DFT results

rhombohedral In3Ga2Al2As7 in R3m; r2SCAN; lowest optical phonon at the zone centre (negative if imaginary): 30.19 cm⁻¹; mean lattice thermal conductivity at 300 K: 16.93 W/(m K); lattice thermal conductivity across the c axis at 300 K: 20.17 W/(m K); lattice thermal conductivity along the c axis at 300 K: 10.44 W/(m K); mean lattice thermal conductivity at 300 K with a single isotope of each element: 17.01 W/(m K)
tetragonal HfNbCu in P4/nmm; HSE06; lowest optical phonon at the zone centre (negative if imaginary): 59.08 cm⁻¹
rhombohedral Ga4PAs2Sb in R3m; GFN1-xTB (tight binding) (remark: without LO-TO splitting); highest zone-center phonon frequency: 325 cm⁻¹
Ca2LaO3 in P-3m1; r2SCAN; bulk modulus: 119 GPa
AgScMnCl6 in P312, on the lattice of KScMnCl6; HSE06; largest spin moment on one atom: 4.652 μB
tetragonal NbGe2 (niobium digermanide) in I4/mmm; optB88-vdW (remark: without LO-TO splitting); highest zone-center phonon frequency: 201 cm⁻¹
monoclinic ScSbTi4O11 in Cm; HSE06; calculated band gap: 2.9 eV
hexagonal La2Ni2I in P-6m2; HSE06 (remark: doubtful: it includes the strain energy of another functional's geometry); formation energy: -0.8 eV per atom
rhombohedral Sc5C in R-3m; PET-OMAD-S (machine-learned potential) (remark: without LO-TO splitting); highest zone-center phonon frequency: 474 cm⁻¹
BaTiNiAs2 in I-4m2; r²SCAN-L; formation energy: -1.0 eV per atom
monoclinic GaSeBr in P21/m; SevenNet-0+D3(BJ) (machine-learned potential) (remark: doubtful: it relaxed to a cell whose proportions differ from the given one's by over 8%); shear modulus (Hill average): 8.24 GPa; Young's modulus (Hill average): 20.86 GPa; Poisson's ratio (Hill average): 0.266
orthorhombic ScMoB2 in Amm2; N12; density of states within about 0.2 eV of the Fermi level: 0.385 states/eV per atom; mean Fermi velocity: 4.177 10⁵ m/s
trigonal Ta6CN5 in P-31m; PBEsol; density of states within about 0.4 eV of the Fermi level: 0.257 states/eV per atom; shear modulus (Hill average): 218.1 GPa; Young's modulus (Hill average): 544.2 GPa; elastic constant C11: 662.2 GPa; elastic constant C12: 239.0 GPa; elastic constant C13: 185.5 GPa
TiCoAgCu in P4mm, at 2 GPa; PBEsol; volume: 13 Å³ per atom
tetragonal Al2BP2As in I-4m2, -1.6% (001) biaxial strain; DSH; calculated band gap: 1.5 eV
orthorhombic AsTaO4 in Pnc2; sX-LDA; calculated band gap: 3.7 eV